r²SCAN run on N2 Nb1 Zr1(101̄3) surface (No. 194) finished: surface energy = 1.6 J/m²
r²SCAN run on Nd5Ni2Bi (I4/mcm), (112) surface finished: surface energy = 0.8 J/m²
LDA run on Hf3 N1 Sn1(1 3 0) surface (No. 63) finished: surface energy = 1.7 J/m²
r²SCAN run on Be1 Hg8 S16 Zn7(0 1 1) surface (No. 1) finished: surface energy = 0.4 J/m²
r²SCAN run on Cu1 N1 Sc3(1 0 1) surface (No. 74) finished: surface energy = 1.5 J/m²
r²SCAN run on ZnBe3Te4 (P-43m), (331) surface finished: surface energy = 0.5 J/m²
LDA run on Al1 Ta3(0 0 1) surface (No. 63) finished: surface energy = 2.5 J/m²
r²SCAN run on Ir3 La6 Pd1(1 0 3̄) surface (No. 11) (remark: perhaps lowered by a distortion) finished: surface energy = 0.7 J/m²
r²SCAN run on B4 Ir5 Lu2(0 1 1) surface (No. 69) finished: surface energy = 2.2 J/m²
r²SCAN run on Cu1 La1 O1 Te1(1 0 2) surface (No. 129) finished: surface energy = 0.5 J/m²
r²SCAN run on Cu2 Mg1 Sn1 Te4(2 1 3) surface (No. 82) (remark: may be polar) finished: surface energy = 0.4 J/m²
r²SCAN run on Al2 Sc1 Zr9(2 0 1) surface (No. 123) finished: surface energy = 1.7 J/m²
r²SCAN run on Sc3AuN (Imma), (101) surface finished: surface energy = 1.5 J/m²
r²SCAN run on Pt1 Sc1 Si2(1 1 2) surface (No. 62) finished: surface energy = 1.6 J/m²
r²SCAN run on Fe3Co (P4/mmm), (311) surface finished: surface energy = 2.8 J/m²
r²SCAN run on Ag2HgSiSe2S2 (C2), (20-1) surface (remark: perhaps lowered by a distortion) finished: surface energy = 0.3 J/m²
LDA run on Ni2 Se3 Sn1(101̄1) surface (No. 164), no spin finished: surface energy = 0.6 J/m²
r²SCAN run on Ag7 Nb4 O24 Rb1 Ta4(0 0 1) surface (No. 107) (remark: may be polar) finished: surface energy = 0.7 J/m²
r²SCAN+rVV10 run on Eu1 Sb2 Zn2(101̄3) surface (No. 164) finished: surface energy = 0.7 J/m²
r²SCAN+rVV10 run on Cd1 Cs1 Te3 Tm1(0 1 0) surface (No. 63) finished: surface energy = 0.3 J/m²
r²SCAN run on La3Ni4Si4 (Immm), (017) surface, no spin finished: surface energy = 1.2 J/m²
r²SCAN run on As2 Ca1 P1(1 0 0) surface (No. 2) finished: surface energy = 0.4 J/m²
r²SCAN+rVV10 run on N1 Sc3 Zn3(1 1 0) surface (No. 227) finished: surface energy = 1.9 J/m²
r²SCAN run on Zr2Pt (I4/mcm), (211) surface finished: surface energy = 1.8 J/m²